DFT results

| formula | case | functional | remark | result |
|---|---|---|---|---|
| V_Si defect near SiO2-covered Si(001) (model 3) | Δz = 4.8 Å into Si from interface 2, site with coordination 4 (all Si) | HSE | one site in one model; one charge is only metastable; a nearby site is lower; a lower state of another sort isn't counted; not converged with the cell's size; this method missed its lab check | transition level above valence band of Si (+2/+1) -0.20 eV; transition level below conduction band of Si (+2/+1) 1.33 eV; transition level above valence band of amorphous SiO2 (+2/+1) 3.95 eV; transition level below conduction band of amorphous SiO2 (+2/+1) 3.52 eV |
| near-interface V_O in a HfO2/SiO2/Si(001) heterostructure | 4.5 Å from interface 2 (first SiO2/HfO2 interface), on the a-HfO2 side, 3 Hf in the site's coordination shell | TASK | one site in one model; a metastable level in HSE06; the glass itself may hold the carrier; a nearby site is lower; a lower state of another sort isn't counted; not converged with the cell's size; the same calculation in HSE06 missed its lab check | transition level above valence band of Si (+1/0) 0.84 eV |
| interstitial hydrogen near the Si4O5N2/Si(001) heterointerface | 1.3 Å into Si, measured from interface 1, 1 Si bonds (q = +1), 1 Si bonds (q = -1) | HSE | one site in one model; includes a wider rearrangement of the stack; not converged with the cell's size; its depth differs with its charge; this method missed its lab check | transition level above valence band of Si (+1/-1) 0.52 eV; transition level below conduction band of Si (+1/-1) 0.61 eV; transition level above valence band of amorphous Si4O5N2 (+1/-1) 3.02 eV; transition level below conduction band of amorphous Si4O5N2 (+1/-1) 2.99 eV |
| an N dangling bond (backed by two Si) near the interface of Si2N2O on Si(001) | 0.4 Å into the amorphous Si2N2O from interface 1 | r²SCAN | one site in one model; the defect moves or rebonds away from this site; the same calculation in HSE06 missed its lab check | transition level above valence band of Si (+1/0) 0.27 eV |
| a Si vacancy near the interface of Si3N4 on Si(001) | 3.8 Å into the Si from interface 2, at a site bonded to 4 Si | r²SCAN | one site in one model; one charge is only metastable; includes a wider rearrangement of the stack; the same calculation in HSE06 missed its lab check | transition level above valence band of Si (-1/-2) 1.02 eV |
| oxygen vacancy (V_O) in the vicinity of the HfO2/Si(001) interface | interface 1: HfO2/top Si(001) face, depth into amorphous HfO2: 0.3 Å, site coordination: 1 Hf + 2 Si | HSE | one site in one model; a metastable level; a lower structure may be missing; this method missed its lab check | transition level above valence band of Si (+2/+1) 0.12 eV; transition level below conduction band of Si (+2/+1) 1.01 eV; transition level above valence band of amorphous HfO2 (+2/+1) 2.30 eV; transition level below conduction band of amorphous HfO2 (+2/+1) 3.25 eV |
| near-interface V_O in a Hf0.5Zr0.5O2/SiO2/Si(001) heterostructure | 3.7 Å into the amorphous Hf0.5Zr0.5O2 from interface 3, the second interface of SiO2 with Hf0.5Zr0.5O2, at a site bonded to 2 Hf + 1 Zr | TASK | one site in one model; a lower structure may be missing; the same calculation in HSE06 missed its lab check | transition level above valence band of Si (+2/0) 0.55 eV |